Simulation summary

Q: What does B3LYP-D4/C-PCM give for the first transition state in the aqueous cleavage of the Ge-O bond of Ge(OH)3-OH by H2O2 (keeping its O-O bond) (3 further explicit waters, etchant at 1 mol/L, associative path; at this point: Ge-O forms and 2 H transfers)?
A: The Ge–O distance to the leaving group is 1.865 angstrom, the magnitude of the imaginary wavenumber is 574 cm^-1, the internuclear distance of the nascent Ge–O bond is 1.982 angstrom and the forming bond–leaving group bond angle is 176 °.

Q: What does ωB97M(2)//PBE0-D3(BJ) give for the gas-phase reaction Zr(nBu)Cl3 → ZrHCl3 + C4H8 (C4H8: 1-butene) (remark: not checked against measurements; the saddle lies below the separated products)?
A: The enthalpy of activation, ΔH‡, at T = 298 K for one step is 109.3 kJ/mol.

Task: estimate the DFT-r2SCAN result for C on O's site next to Sc on Hf's site in monoclinic HfO2 (P21/c) (charge +2, at a 3-fold site of O, C1 symmetry, local vibrational mode: the highest of 2, mainly a stretch of O-C) (remark: its lab check passed, but had no case like this).
Answer: ν_harm 1082 cm^-1, ω_harm (¹²C → ¹³C at the defect's C) 1056 cm^-1 and harmonic LVM frequency with one ¹⁶O located 1.37 Å from the defect C replaced by ¹⁸O 1062 cm^-1

Q: What does r²SCAN+rVV10 give for oxygen-deficient ferroelectric o-phase Hf0.5Zr0.5O2 (Pca2_1), uncompensated, O-site vacancy fraction 3.12% (ε_biax = +2%, (111) film, one Hf16Zr16O62 SQS, monodomain, axes: 1 long, 3 along P (P = 0 in fluorite)) (remark: not checked against measurements)?
A: The piezoelectric strain coefficient d33,f of a clamped thin film, normal to the film plane is -1.68 pm/V.

Q: What does DFT-r2SCAN give for a Ga atom (bonded to 5 O; 3.78 Å from the defect) at interstitial H (charge +1; as a hydroxyl; nearest metals Ga at 2.4 Å, In at 2.6 Å, Zn at 2.8 Å, Ga at 3.2 Å and Zn at 3.3 Å) in low-density amorphous InGaZnO4 (4.75 g/cm³) (remark: such values missed their lab check; a learned potential made the glass)?
A: The ⁷¹Ga quadrupolar coupling constant C_Q is -7.0 MHz and the η_Q is 0.77.

Q: What does r²SCAN ΔSCF on r²SCAN+rVV10 geometries give for a Si atom (in C2H6ClSi; bonded to 2 C and Cl, and to Co of the surface) of reacted SiMe2Cl2 (split into C2H6ClSi (on Co) and Cl (on Co and Si)) on CoSi2(111) without adsorbates, its outer trilayer consisting of one Co plane between two Si planes (surface concentration Γ = 0.91 nm⁻²) (remark: not checked against measurements; other products may be lower)?
A: The core-level Si 2p3/2 binding-energy shift (relative to Si bonded to 2 C and 2 Cl in gaseous SiMe2Cl2, after adding the adsorbate-free surface's work function) is -2.84 eV, the initial-state part of the Si 2p3/2 shift (relative to Si bonded to 2 C and 2 Cl in gaseous SiMe2Cl2, after adding the adsorbate-free surface's work function) is -0.23 eV and the final-state (screening) part of the Si 2p3/2 shift (relative to Si bonded to 2 C and 2 Cl in gaseous SiMe2Cl2, after adding the adsorbate-free surface's work function) is -2.61 eV.

Q: What does r²SCAN+rVV10 give for the reaction C-H* + RuO4 → C-(RuO4·H)* at a full inhibitor layer of (dimethylamino)trimethylsilane (bound by SiMe3(NMe2) + H* → SiC3H9* + C2H7N; 0.7 per nm²) on methylated amorphous SiO2 as a model for SiOCH, with 2.8 Si–CH3 nm⁻² and 1.4 OH nm⁻² (slab cell with a surface area of 1.45 nm²) (remark: one patch of a glass that a learned potential made; the slab may have a lower form)?
A: The Bader charge of the reacting C atom at the transition state is -0.83 e and the Bader charge of the reacting H atom at the transition state is 0.43 e.

Q: What does binary-encounter-Bethe (BEB) theory on Hartree-Fock orbitals with an ωB97M-V threshold give for gaseous Ga(CH2tBu)Cl2 (name: dichloro(neopentyl)gallium) (remark: not checked against measurements)?
A: The total ionisation cross section σ_ion for 100 eV electrons is 20.8 Å², the total ionisation cross section σ_ion for 200 eV electrons is 16.6 Å², the total ionisation cross section σ_ion for 500 eV electrons is 9.84 Å² and the total ionisation cross section σ_ion for 1000 eV electrons is 6.03 Å².

Q: What does PBE0-D3(BJ)/SMD//B3LYP-D4 with 12 explicit outer waters give for C5H10NO4⁺ = C5H9NO4 + H⁺ in aqueous solution (ligand, in any protonation state: L-glutamate) (remark: the method's mean absolute error on like measurements is 1.6 log units)?
A: The −log₁₀ K_a (T = 25 °C) is 1.2.

Task: estimate the LC-ωPBE result for a Ge dangling bond (backed by three Ge) near the interface of GeO2 on Ge(001) (model 2) (2.3 Å into the Ge from interface 1, total charge 0, reaction: Ge• + H2 → Ge-H + H) (remark: one path at one site in one model; the released atom ends up bonded, not free; not checked against measurements).
Answer: barrier for the forward reaction 1.30 eV

Q: What does transition-state theory on ωB97M-V//r²SCAN+rVV10 give for N,N-dimethylaniline adsorbed on amorphous Si3N4 with 4.3 NH2 and 4.3 NH per 100 Å² of surface (in-plane cell area 1.16 nm², pressure of the gas 10 Pa) (remark: not checked against measurements; one patch of a glass that a learned potential made; the reference surface relaxed to a lower form; the slab has a lower form)?
A: The log10(θ) at adsorption-desorption equilibrium for the intact molecule, 250 °C, reactions ignored is -5.6.

Task: estimate the DFT-r2SCAN result for a Si DB backed by three O atoms near the Si0.75Ge0.25(001)/SiO2 interface, Si0.75Ge0.25 strained to Si (3.6 Å into the amorphous SiO2 from interface 2, total charge 0, reaction: Si• + HCl → Si-Cl + H) (remark: one path at one site in one model; the released atom ends up bonded, not free; an end point may not be fully relaxed; more than one step, with one saddle converged; the path dips below its start; only H's modes are counted, with one too many at the saddle; not checked against measurements).
Answer: vibrational zero-point term in the forward activation barrier for ¹H 0.058 eV, zero-point vibrational energy (ZPVE) correction to the forward barrier height, deuterium case 0.041 eV, ZPVE correction to the reverse reaction barrier with H -0.052 eV, ZPVE correction to the reverse reaction barrier with D -0.037 eV, zero-point energy correction to the reaction energy, with hydrogen 0.109 eV and difference in zero-point energy between products and reactants, with deuterium 0.077 eV

Q: What does ωB97M-V//ωB97X-D3(BJ) give for the gas-phase dissociative electron attachment e⁻ + IrBr3 → IrBr2⁻ + Br (remark: not checked against measurements)?
A: The reaction threshold energy from thermochemistry at 0 K is -1.35 eV.

Task: estimate the r²SCAN+rVV10 result for the reaction Si-O + H2 → Si-H + H-O of one molecule with one Si-O bond in p-OSG (SiCOH) with 2 CH3 per 3 Si (cell composition Si27C18O45H54) (in the reactant complex for cleavage of one typical Si–O bond (length 1.61 Å, Si–O–Si angle 143°, Si center bound to 4 O, departing O to 2 Si)) (remark: the glass is a bond-switching model).
Answer: Bader effective charge of the Si being attacked 3.27 e, partial charge (Bader) on the leaving O -1.64 e, Bader charge of the molecule-derived attacking H -0.02 e and q_Bader(transferred H) 0.02 e

Task: estimate the rev-vdW-DF2 result for SiH(CH3)2 adsorbed on Mo(110).
Answer: minimum bond length from adsorbed-species silicon to surface molybdenum 2.58 angstrom, minimum bond length from adsorbed-species hydrogen to surface molybdenum 1.90 angstrom, minimum bond length from adsorbed-species carbon to surface molybdenum 2.68 angstrom, longest C-Si bond length in the adsorbate 1.92 angstrom and intramolecular Si–H bond length of the adsorbed species 1.66 angstrom

Task: estimate the DFT-HSE06 result for substitutional oxygen (O_Ge) in α-germanium (C2v center of charge 0, computed at the host's experimental unit-cell dimensions).
Answer: average O–Ge bond length (2 bonds of the defect O, 64-site supercell, single k-point) 1.844 angstrom